formula & symmetry & functional & mixing enthalpy with respect to Cmc21 Sr2CdSb2 and Cmc21 Sr2CdBi2 [meV per atom] \\
\hline
BiCdSbSr2 & Cmc21 & HSE & 0.815 \\